compound  symmetry  system  theory  Bader charge of Y (ground state) [e]  change in the Bader charge of Y (from the perfect crystal) [e]
cubic Y2O3  Ia-3  Al on Y's site next to N on O's site, charge -1, on the Y site with 6 O at 2.25 to 2.33 Å, atom: Y with 5 O at 2.16 to 2.44 Å and 1 N at 2.38 Å, 2.4 Å from the defect  r2SCAN meta-GGA  2.16  -0.04